{"formula": "Rh6HfSiP3", "sg": "#174", "case": "neutral P vacancy (V_P), 33-atom supercell, referenced to the pure elements", "xc": "HSE", "remark": "doubtful: it includes the strain energy of another functional's geometry", "formation energy [eV]": 3.51}
{"formula": "Zn9Mg2Ca", "sg": "#12", "case": "(100) slab, 4.2 Å thick", "xc": "PET-MAD-S 1.6 (machine-learned potential)", "surface energy [J/m2]": 1.09}
{"formula": "Ga4Ta2Sc", "sg": "#139", "case": "(101) slab, 8.4 Å thick", "xc": "GGA-PBEsol", "work function [eV]": 4.63}
{"formula": "In5N3As2", "sg": "#166", "xc": "r²SCAN", "formation energy [eV/atom]": 0.19}